{"formula": "gaseous PCl2(NHtBu)", "case": "name: (tert-butylamino)dichlorophosphine", "xc": "ωB97X-D3(BJ)", "zero-point energy correction [eV]": 3.912}
{"formula": "a-Al2O3-coated ZnO(11-20)", "case": "model's only O atom bonded to two Zn and one Al in the ZnO in a stack", "xc": "PBEsol on HSE06 geometries", "remark": "atoms' shifts narrowly missed their lab check; one small model of the interface", "initial-state O 1s binding-energy shift (relative to the mean line inside the ZnO) [eV]": -0.44}